hexagonal NbSe2 (niobium(IV) selenide) (P63/mmc, #194)
functional: TPSS
density of states within about 0.4 eV of the Fermi level: 0.619 states/eV per atom

monoclinic As2O3 (arsenious oxide) (C2, #5), substitutional germanium on the arsenic site, substitution level 1/12
functional: LDA
net spin moment of the cell: 1 μB
largest spin moment on one atom: 0.575 μB

trigonal Li2IrBr6 (P-31m, #162)
functional: rVV10
magnetic moment: 0.08 μB per atom

Mg2CuGaSe4 (I-42m), As substituting for Se, 1 in 20
functional: r²SCAN+D3(BJ)-ATM
net spin moment of the cell: 1 μB
largest spin moment on one atom: 0.251 μB

tetragonal BaScAs (P4/nmm, #129), (101) surface plane, 11.9 Å slab
functional: r2SCAN
density of states within about 0.2 eV of the Fermi level: 1.033 states/eV per atom

diamond (carbon), substitutional nickel, substitution level 1/54
functional: TASK
remark: doubtful
net spin moment of the cell: 1.999 μB
largest spin moment on one atom: 0.989 μB

rhombohedral ScHf4N5 (R-3m, #166)
functional: r2SCAN
lattice constant a: 3.196 Å
lattice constant c: 39.13 Å

trigonal Sc2Ir3Zn (P-3m1, #164)
functional: optB86b-vdW
remark: doubtful: it includes the strain energy of another functional's geometry
formation energy: -0.79 eV per atom

orthorhombic LaZnAl (Imm2, #44), (100) surface plane, 9.2 Å slab
functional: r2SCAN
work function: 3.40 eV

tetragonal SrPd2Sb2 (P4/nmm, #129), (100) surface plane, 9.3 Å slab
functional: PBEsol
density of states within about 0.2 eV of the Fermi level: 0.458 states/eV per atom

monoclinic LiPbBr3 (P21/m, #11), substitutional sodium on the lithium site, substitution level 1/6
functional: LDA
remark: doubtful: it includes the strain energy of another functional's geometry
substitution energy: 0.12 eV

orthorhombic V3Pd6Cu2Ag (Cmmm, #65)
functional: r2SCAN
volume: 14.1 Å³ per atom

NaHCN2 (Pbcm), neutral O interstitial, 40-atom cell, from the pure elements
functional: r2SCAN
formation energy: 0.24 eV

Sc8Se3S4 (C2/m), P substituting for S (site 3 of 3), 1 in 8
functional: HSEsol
density of states within about 0.4 eV of the Fermi level: 0.351 states/eV per atom

Sc3AuAl2 (P4/mmm)
functional: PBEsol
elastic constant C33: 113.5 GPa
elastic constant C44: 72.35 GPa
Poisson's ratio (Hill average): 0.301

orthorhombic ScNiCu (Cmcm, #63), (100) surface plane, 7.9 Å slab
functional: r2SCAN
work function: 4.02 eV